We ran GGA-PBEsol on the Σ15 (5-12)[11-2] symmetric tilt grain boundary in CsCl-type RuAl (remark: not checked against measurements) and found that its W$_{sep}$ (work of separation) is 4.02 J m-2.

We ran r²SCAN on the Σ11 (332)[1-10] symmetric tilt grain boundary in rock-salt TaC (remark: not checked against measurements; a lower structure may exist) and found that its W$_{sep}$ (work of separation) is 5.21 J m-2.